Computed values

With r2SCAN meta-GGA, we obtain for BaCu2Se2 [Pnma] a mean on site force constant (Ba) of 72 N/m, a mean on site force constant (Cu) of 44 N/m and a mean on site force constant (Se) of 100 N/m.